DFT results

| Compound | Symmetry | Theory | Remark | E_form [eV per atom] |
|---|---|---|---|---|
| GaSnSbTe₄ | R3m | HSE06 | doubtful: it includes the strain energy of another functional's geometry | -0.18 |
| Ti-Ga-Sn compound Ti₄GaSn | P6̄m2 | GGA-PBEsol | - | -0.41 |
| InB₃Sb₂As₂ | Amm2 | AM05 | - | 0.40 |
| LaPt4Zn | F-43m | r²SCAN | - | -0.83 |
| LiScSSe | Cc | GGA-PBEsol | - | -1.49 |
| La-Ag-In compound LaAg₄In | F4̄3m | HSE06 | - | -0.31 |
| Ca4Cu4Sb3As | I4mm | r2SCAN+SOC | - | -0.76 |
| Ta-W-Mo-Co compound TaW₂MoCo₂ | Fmm2 | r²SCAN | - | 0.02 |
| Mg-Sn compound MgSn₂ | C2/c | HSE06 | doubtful: it includes the strain energy of another functional's geometry | 0.00 |
| Ca-La-Cu compound Ca₂LaCu | P4mm | r2SCAN+SOC | - | -0.02 |
| CdHg₂Zn₂S₅ (cadmium mercury zinc sulfide) | R3m | GGA-PBEsol | - | -0.51 |
| Mg₃Y₂O₆ (magnesium yttrium oxide) | R3m | LDA | doubtful: it includes the strain energy of another functional's geometry | -3.29 |
| TiFe₂Si (titanium iron silicide) | Fm3̄m | SCAN | - | -0.66 |
| PbCd3SeS3 | Cm | SevenNet-0+D3(BJ) (machine-learned potential) | - | -0.58 |
| Hf₂GeSb₃ | P4̄m2 | rev-vdW-DF2 | - | -0.46 |
| Ta₂W₃CN₄ | P3m1 | LDA | - | -1.11 |